Computed values

transition-state theory on rev-vdW-DF2//r2SCAN+rVV10 run on amorphous SiO2 functionalized with 4.1 Si-CH3 groups per square nanometer, reaction aniline → NHPh* + H* (by N-H scission, opening one of the surface's Si-O bonds), 1.45 nm² surface unit cell, gas-phase pressure of 10 Pa (remark: this method missed its lab check on sticking probabilities; may include the release of crowding strain; one patch of a glass that a learned potential made; the saddle covers only part of the step; the slab may have a lower form) finished: Arrhenius activation energy of the surface reaction starting from the adsorbed state at 250 °C = 1.18 eV, log10 k_fwd (k_fwd in s⁻¹, adsorbed reactant) at 250 °C = 0.2, log k_b (base 10, backward reaction, s⁻¹) at 250 °C = 6.1, base-10 logarithm of the per-site forward rate in s⁻¹ at 250 °C, assuming no reverse reaction = -6.1
transition-state theory on r2SCAN+rVV10 run on bare Ru(0001), reaction Ru(chd)(CO)3 → Ru(chd)(CO)2* + CO* (Ru(chd)(CO)3 = tricarbonyl(1,3-cyclohexadiene)ruthenium) at a full inhibitor layer of butanal (bound by butanal → C4H7O* + ½ H2; 3.8 per nm²), 1.57 nm² cell, gas at 10 Pa (remark: not checked against measurements; an unconfirmed saddle; with estimated vibrations) finished: Arrhenius activation energy of the surface reaction starting from the adsorbed state at 250 °C = 1.09 eV, log10 of the frequency factor for reaction of the adsorbed molecule in s⁻¹ at 250 °C = 10.2, log10 k_fwd (k_fwd in s⁻¹, adsorbed reactant) at 250 °C = -0.3, log10 of the reactive sticking probability at 250 °C = -12.2